- Rb2KTlF4 in P2/m, no. 10: r2SCAN hole mass (along b) 1.7 m_e, hole mass (along [10−1]) 4.4 m_e, hole mass (along [101]) 14 m_e
- Ca3LaSb3 in P213, no. 198: r2SCAN+rVV10 formation energy -1.32 eV/atom
- Ba4YSn3O12 in Im-3m, no. 229: r2SCAN magnetisation 0.039 T, spin polarisation at Fermi level -78 %
- Ra2EuTeO6 in Fm-3m, no. 225: r2SCAN permittivity at 633 nm (ε1) 3.8, permittivity at 633 nm (ε2) 0.00
- CoPtP in P4/nmm, no. 129: r2SCAN nearest neighbours (Co–P) 2.20 Å, nearest neighbours (Pt–P) 2.27 Å
- MgMo2O2(PO4)2 in P-1, no. 2: r2SCAN+U shifted to the HSE06 gap refractive index at long wavelengths 2.07, electronic permittivity 4.29, refractive index at 589 nm 1.95, birefringence at long wavelengths 0.561, birefringence at 589 nm 0.293, onset of direct absorption at 1 per μm 1.94 eV
- CrNi9Al2 in P4/mmm: r2SCAN site moments (Cr) 2.27 μB
- ZrSnO4 in I41/a, no. 88, tin-119 Mössbauer spectra: r2SCAN isomer shift against CaSnO3 or SnO2 (Sn) 0.33 mm/s, quadrupole splitting (Sn) -0.95 mm/s, field gradient Vzz (Sn) 11.4 ×10²¹ V/m², field gradient's asymmetry (Sn) 0.00
- Ca3MgZn3 in C2/m, no. 12: r2SCAN volume 25.8 Å³/atom
- SrCu2GaF8 in P-1, no. 2: r2SCAN calculated whole band gap of the insulating spin 2.96 eV
- ZnHfF6 in Fm-3m, no. 225: r2SCAN distance to the next valence band 0.00 eV
- MoMnP in P-62m, no. 189: r2SCAN mean Bader charge (Mo) 0.70 e, mean Bader charge (Mn) 0.49 e, mean Bader charge (P) -1.20 e
- MnNi6Ge in P4/mmm, no. 123: r2SCAN bulk modulus 197 GPa
- Sn4Te3S in R-3m, no. 166: r2SCAN+rVV10 shear modulus 31.1 GPa, Young's modulus 77.1 GPa, Poisson ratio 0.24, density 6.24 g/cm³, hydrostatic bulk modulus 49.5 GPa, universal anisotropy index 2.2
- Ba2AuZn in Amm2, no. 38: r2SCAN states at the Fermi level per eV per atom of its element (Ba 5d) 1.09, states at the Fermi level per eV per atom of its element (Au 5d) 0.042, states at the Fermi level per eV per atom of its element (Zn 3d) 0.006
- Mn2RhCu in Pmm2, no. 25: r2SCAN plasma frequency 3.31 eV, rms Fermi velocity 3.80 ×10⁵ m/s, resistivity times mean free path 19.3 ×10⁻¹⁶ Ω m², lowest plasma frequency 2.57 eV, highest plasma frequency 3.85 eV, resistivity times mean free path along best axis 15.1 ×10⁻¹⁶ Ω m²